Computed values

Compound  Space group  System  Method  Remark  Surface energy [J/m²]
ZrSnS4  Imma  (110) surface, 7.6 Å film  PBE  doubtful: it includes the strain energy of another functional's geometry  0.31
Nb2AsP  Pmm2  (100) surface, 15.2 Å film  PET-OMAD-S (machine-learned potential)  -  2.38
InAlNSb(11-20) surface  R3m, No. 160  film 5.9 angstroms in thickness  PET-OMAD-S (machine-learned potential)  -  0.50
IrCoSi4(101) surface  P4/mmm, No. 123  film 9.6 angstroms in thickness  PET-OMAD-S (machine-learned potential)  doubtful: the cell's symmetry or starting geometry may have kept it from a lower structure  1.32
PdTe2  P-3m1  (10-10) surface, 17.7 Å film  rev-vdW-DF2  doubtful: it includes the strain energy of another functional's geometry  0.69
NaLaO2(001) surface  I4_1/amd, No. 141  film 11.4 angstroms in thickness  MACE-MPA-0 (machine-learned potential)  -  0.51
Ge2STe(010) surface  Cm, No. 8  film 9.9 angstroms in thickness  PET-MAD-S 1.6 (machine-learned potential)  -  0.36
TiPtSi2  Pmn21  (100) surface, 8.1 Å film  optB88-vdW  doubtful: it includes the strain energy of another functional's geometry  1.17
Rh2Al9  P21/c  (001) surface, 4.3 Å film  LDA  doubtful: it includes the strain energy of another functional's geometry  1.87
Pb2SSe  P3m1  (11-20) surface, 10.1 Å film  SCAN  doubtful: it includes the strain energy of another functional's geometry  0.12
HfZrO4(010) surface  P2_1/m, No. 11  film 7.2 angstroms in thickness  SevenNet-l3i5 (machine-learned potential)  -  0.89
MnCoS2(11-20) surface  R-3m, No. 166  film 5.3 angstroms in thickness  PBE  -  0.57